[r2SCAN] V_O with added N near the a-Al₂O₃/a-SiO₂ interface, 0.6 Å deep in a-Al₂O₃, measured from interface 1 (remark: one site in one model; not checked against measurements): binding energy (positive if bound) relative to a free N atom (charge 0 before and after) = 4.90 eV, binding energy (positive if bound) relative to a free N atom (Fermi level at mid-gap of amorphous Al2O3) = 4.90 eV
[HISS] an O vacancy with added N near the interface of amorphous Al2O3 on amorphous InGaZn4O7, 1.9 Å into the amorphous Al2O3 from interface 1 (remark: one site in one model; not checked against measurements): binding energy (positive if bound) relative to a free N atom (charge 0 before and after) = 5.70 eV
[HSE06] V_O with added N near the a-HfO₂/a-In₂O₃ interface, 1.3 Å deep in a-In₂O₃, measured from interface 1 (remark: one site in one model; a nearby site is lower; a lower state of another sort isn't counted; a lower structure may be missing; includes a wider rearrangement of the stack; an unsure charge correction; not checked against measurements): binding energy (positive if bound) relative to a free N atom (Fermi level at the VBM of amorphous In2O3) = 7.33 eV, binding energy (positive if bound) relative to a free N atom (Fermi level at mid-gap of amorphous In2O3) = 5.29 eV, binding energy (positive if bound) relative to a free N atom (Fermi level at the CBM of amorphous In2O3) = 3.26 eV
[r2SCAN] an O vacancy with added N near the interface of amorphous HfO2 on amorphous InGaZn4O7, 1.8 Å into the amorphous InGaZn4O7 from interface 1 (remark: one site in one model; not checked against measurements): binding energy (positive if bound) relative to a free N atom (charge 0 before and after) = 3.82 eV
[HSE06] an O vacancy with added N near the interface of amorphous SiO2 on amorphous InGaZnO4 (model 2), 2.3 Å into the amorphous InGaZnO4 from interface 1 (remark: one site in one model; the defect moves or rebonds away from this site; an unsure charge correction; a lower structure may be missing; not checked against measurements): binding energy (positive if bound) relative to a free N atom (Fermi level at the CBM of amorphous InGaZnO4) = 3.59 eV
[HISS] near-interfacial (V_O + N) defect in the a-Al₂O₃/bixbyite In₂O₃(001) heterostructure, 5.2 Å deep in a-Al₂O₃, measured from interface 1 (remark: one site in one model; a nearby site is lower; a lower state of another sort isn't counted; a lower structure may be missing; includes a wider rearrangement of the stack; not checked against measurements): binding energy (positive if bound) relative to a free N atom (charge +2 before and after) = 5.08 eV
[r2SCAN] V_O with added N near the a-Al₂O₃/a-InGa₃Zn₂O₈ interface, 0.3 Å deep in a-InGa₃Zn₂O₈, measured from interface 1 (remark: one site in one model; includes a wider rearrangement of the stack; a lower structure may be missing; a nearby site is lower; a lower state of another sort isn't counted; not checked against measurements): binding energy (positive if bound) relative to a free N atom (Fermi level at mid-gap of amorphous InGa3Zn2O8) = 2.67 eV
[r2SCAN] V_O + N near the HfO₂/Si(001) interface, 0.3 Å into the amorphous HfO2 from interface 1, the upper (001) face of Si against HfO2 (remark: one site in one model; the defect moves or rebonds away from this site; a nearby site is lower; includes a wider rearrangement of the stack; not checked against measurements): binding energy (positive if bound) relative to a free N atom (Fermi level at the VBM of Si) = 7.36 eV
[r2SCAN] V_O with added N near the a-Al₂O₃/a-InGaZnO₄ interface, 1.4 Å deep in a-Al₂O₃, measured from interface 2 (remark: one site in one model; a nearby site is lower; a lower state of another sort isn't counted; a lower structure may be missing; not checked against measurements): binding energy (positive if bound) relative to a free N atom (Fermi level at the VBM of amorphous InGaZnO4) = 1.01 eV, binding energy (positive if bound) relative to a free N atom (Fermi level at mid-gap of amorphous InGaZnO4) = 2.52 eV, binding energy (positive if bound) relative to a free N atom (Fermi level at the CBM of amorphous InGaZnO4) = 4.19 eV
[r2SCAN] O vacancy with added N near the interface of SiO2 on Si3N4, 0.2 Å deep in a-Si₃N₄, measured from interface 1 (remark: one site in one model; the carrier is trapped on other atoms nearby; not checked against measurements): binding energy (positive if bound) relative to a free N atom (charge -1 before and after) = 7.28 eV, binding energy (positive if bound) relative to a free N atom (Fermi level at the CBM of amorphous Si3N4) = 7.28 eV
[r2SCAN+rVV10] O vacancy with added N near the interface of amorphous HfO2 on monolayer WSe2, 2.0 Å deep in a-HfO₂, measured from interface 1 (remark: one site in one model; the defect moves or rebonds away from this site; includes a wider rearrangement of the stack; a lower structure may be missing; not checked against measurements): binding energy (positive if bound) relative to a free N atom (Fermi level at the VBM of monolayer WSe2) = 3.86 eV, binding energy (positive if bound) relative to a free N atom (Fermi level at mid-gap of monolayer WSe2) = 5.97 eV, binding energy (positive if bound) relative to a free N atom (Fermi level at the CBM of monolayer WSe2) = 8.09 eV
[HSE06] an O vacancy with added N near the interface of amorphous HfO2 on amorphous InGa3Zn2O8, 0.1 Å into the amorphous HfO2 from interface 2 (remark: one site in one model; not checked against measurements): binding energy (positive if bound) relative to a free N atom (charge 0 before and after) = 3.69 eV
[HSE06] V_O with added N near the a-HfO₂/a-In₃GaZn₂O₈ interface, 0.1 Å deep in a-HfO₂, measured from interface 1 (remark: one site in one model; a lower structure may be missing; includes a wider rearrangement of the stack; not checked against measurements): binding energy (positive if bound) relative to a free N atom (Fermi level at the VBM of amorphous In3GaZn2O8) = 4.98 eV, binding energy (positive if bound) relative to a free N atom (Fermi level at mid-gap of amorphous In3GaZn2O8) = 2.72 eV
[r2SCAN] V_O with added N near the a-Al₂O₃/a-In₃GaZn₂O₈ interface, 0.6 Å deep in a-In₃GaZn₂O₈, measured from interface 2 (remark: one site in one model; not checked against measurements): binding energy (positive if bound) relative to a free N atom (charge +1 before and after) = 4.45 eV, binding energy (positive if bound) relative to a free N atom (charge 0 before and after) = 5.27 eV
[r2SCAN] O vacancy with added N near the interface of SiO2 on Si0.5Ge0.5(001) strained to Si, Si₀.₅Ge₀.₅ side of interface 1, d = 0.3 Å (remark: one site in one model; not checked against measurements): binding energy (positive if bound) relative to a free N atom (charge 0 before and after) = 5.88 eV, binding energy (positive if bound) relative to a free N atom (Fermi level at the VBM of Si0.5Ge0.5) = 6.23 eV, binding energy (positive if bound) relative to a free N atom (Fermi level at mid-gap of Si0.5Ge0.5) = 6.44 eV, binding energy (positive if bound) relative to a free N atom (Fermi level at the CBM of Si0.5Ge0.5) = 6.65 eV
[HSE06] O vacancy with added N near the interface of monoclinic HfO2(001) on amorphous SiO2, defect depth 0.2 Å from interface 1, host m-HfO₂ (remark: one site in one model; the defect moves or rebonds away from this site; not checked against measurements): binding energy (positive if bound) relative to a free N atom (Fermi level at mid-gap of monoclinic HfO2) = 2.67 eV